crystal; space group; case; theory; DMFT magnetic-ion character of the band-edge states (lesser of the two edge values, 0 if there is no gap or a broad band defines it) [%]
hexagonal Mn-Ru compound MnRu; P-6m2; -; PBEsol+DMFT at 600 K with a fixed double counting; 0.00
hexagonal Mn7B3 (manganese boride); P63mc; double counting: fixed, bands: r2scan, kelvin: 600; r2SCAN+DMFT at 600 K with a fixed double counting; 0.00
rhombohedral Co-Sn compound CoSn; R-3m; double counting: fixed, bands: pbesol, kelvin: 600; PBEsol+DMFT at 600 K with a fixed double counting; 0.00
trigonal Cr-Zn compound Cr2Zn; P-3m1; double counting: fixed, kelvin: 600; PBEsol+DMFT at 600 K with a fixed double counting; 0.00